With optB88-vdW//rev-vdW-DF2, we obtain for the reaction Ru(dmbd)(CO)3* → Ru(dmbd)(CO)2* + CO* on Ru(0001) precovered with 5.0 O per nm² (1.59 nm² cell, dmbd: 2,3-dimethylbutadiene) (remark: the same calculation in rev-vdW-DF2 missed its lab check on clean surfaces' barriers) an activation energy (Ea) relative to the adsorbed reactant state of 0.05 eV, an ETS − E(gas-phase reactant) of -2.71 eV and a ΔEa,app (covered − clean), with gas-phase reference states of 0.65 eV. With rev-vdW-DF2, we obtain for CH3OH* → CH2OH* + H* on Mo(110) (remark: this method missed its lab check) an activation energy (Ea) relative to the adsorbed reactant state of 0.69 eV and an ETS − E(gas-phase reactant) of -0.15 eV.